Simulation summary

| Formula | Case | Method | Remark | Result |
|---|---|---|---|---|
| oxygen vacancy in amorphous In–Ga–Zn–O (In:Ga:Zn = 2:1:1) | model 4 (171 atoms/cell) | hybrid DFT (HSE06) | a learned potential made the glass; not checked against measurements; the highest saddle's energy is only estimated; corrected for the glass's own relaxation | long-range migration barrier from the deepest site (charge +2) 1.11 eV |
| gaseous IrOF2 | name: difluorooxoiridium | ωB97X-D3(BJ) | - | zero-point energy 0.188 eV |
| wurtzite BeO | Mo interstitial | hybrid DFT (HSE06) | the guest may have taken a host atom's site | distance from the Mo atom to its nearest neighbour, O (charge +5) 1.69 Å; distance from the Mo atom to its nearest neighbour, O (charge +4) 1.83 Å |
| 4H-SiC | O–vacancy complex ($\mathrm{O_{i}}$–$\mathrm{V_{Si}}$), 4H polytype, charge -1, spin 1/2, on the hexagonal site of Si, about Cs symmetry, nucleus: Si with 4 C at 1.87 to 1.90 Å, 4.56 Å from the atom with the most spin, mean of 2 alike | hybrid DFT (HSE06) | the isotropic part lacks core polarization | principal ²⁹Si hyperfine value (smallest in size) -9.57 MHz; principal ²⁹Si hyperfine value (middle in size) -9.69 MHz; principal ²⁹Si hyperfine value (largest in size) -13.5 MHz |